{"formula": "In2Ga3As3Sb2", "sg": "Imm2", "xc": "PBEsol", "volume [Å^3/atom]": 27}
{"formula": "L10 iron platinum", "sg": "P4/mmm", "case": "point defect Zn_Fe, 25% Zn", "xc": "PBEsol+SOC", "DOS within ~0.4 eV of EF [states/eV per atom]": 0.858, "net magnetic moment of the simulation cell (spin only) [Bohr magnetons]": 10.31, "highest spin moment of any atom [Bohr magnetons]": 3.043, "maximum absolute local orbital moment [Bohr magnetons]": 0.092}
{"formula": "lead tetroxide", "sg": "Pbam", "case": "point defect Ge_Pb (site 2 of 2), 1 in 12", "xc": "HSE06", "theoretical largest spacing between adjacent energy levels near the Fermi level [eV]": 1.742, "theoretical E_LUMO − E_HOMO [eV]": 1.742, "experiment": "undoped Pb3O4 (red lead, P42/mbc): band gap = 2.14 eV"}
{"formula": "NiWO4", "sg": "P2/c", "case": "(010) surface, 5.6 Å film", "xc": "HSE06", "remark": "not the ground state", "VBM depth below vacuum [eV]": 9.1}
{"formula": "Yb5Ag3", "sg": "Fmmm", "case": "neutral Yb vacancy (site 3 of 3), 32-atom cell, Yb-rich", "xc": "HSE06", "remark": "doubtful: it includes the strain energy of another functional's geometry", "formation enthalpy [eV]": 1.0}
{"formula": "Sr2HfSnO6(100) surface", "sg": "I4/m", "case": "8.5 Å film", "xc": "LDA", "VBM depth below vacuum [eV]": 6.1}
{"formula": "TaWN2", "sg": "Cmc21", "case": "(110) surface, 8.1 Å film", "xc": "r2SCAN+SOC", "E_vac − EF [eV]": 3.8}
{"formula": "NbSe5", "sg": "Cmcm", "case": "free-standing 2D crystal, 3 layers", "xc": "r2SCAN+D3(BJ)", "mean nearest-neighbour (NN) spacing [Å]": 2.510, "thickness between the outermost atoms [Å]": 18.34, "average spacing between neighboring layers [Å]": 6.785}
{"formula": "Fe3Pt2Ni(100) surface", "sg": "C2/m", "case": "12.8 Å film", "xc": "HSE06", "magnetic moment [μ_B/atom]": 1.9}
{"formula": "barium tungsten oxide", "sg": "P21/m", "xc": "PBEsol", "ΔHf [eV per atom]": -2.7, "experiment": "BaWO4 (I41/a): formation enthalpy = -402 kcal/mol (298 K)"}
{"formula": "Hf2S3", "sg": "R-3", "case": "point defect V_Hf^0 (site 1 of 3), 30-atom cell, S-rich", "xc": "SevenNet-0 (machine-learned potential)", "formation enthalpy [eV]": -3.1}
{"formula": "YRh3Sn2", "sg": "P6mm", "case": "point defect Rh_Sn^0, 36-atom cell", "xc": "r2SCAN", "DOS within ~0.4 eV of EF [states/eV per atom]": 0.500}
{"formula": "TaNb2W4Mo", "sg": "Pmmm", "case": "neutral W-on-Mo antisite, 32-atom cell", "xc": "r2SCAN", "average outward movement of the atoms coordinating the defect site [Å]": 0.004, "maximum host-atom displacement [Å]": 0.008}
{"formula": "ordered Hg0.375Zn0.625Te", "sg": "Cm", "case": "point defect V_Hg^0 (site 2 of 2), 32-atom cell", "xc": "HSE06", "theoretical largest spacing between adjacent energy levels near the Fermi level [eV]": 1.108, "theoretical E_LUMO − E_HOMO [eV]": 0.000}
{"formula": "InGa2Al3P6", "sg": "P3m1", "case": "point defect Al_In^0, 48-atom cell, from the pure elements", "xc": "MACE-MPA-0 (machine-learned potential)", "formation enthalpy [eV]": -1.1}
{"formula": "TaPd", "sg": "P4/nmm", "case": "point defect Pt_Pd, 1 in 16", "xc": "HSE06", "energy of substitution [eV]": -0.7}